crystal; symmetry; case; theory; result
MgZnO2; Cm; -0.8% biaxial strain in the (001) plane; PET-OMat-S (machine-learned potential); "E_strained − E_unstrained 0.877 meV per atom; mean in-plane normal stress in the tension-positive convention -1.449 GPa"
BaInO6Ti2; Cm; in the BaTi2AlO6 lattice; GGA-PBEsol; "near-Fermi-level density of states (DOS, window half-width ≈ 0.2 eV) 0.306 states/eV per atom; spin polarisation near the Fermi level 52.89 %; maximum local spin moment 0.409 Bohr magnetons"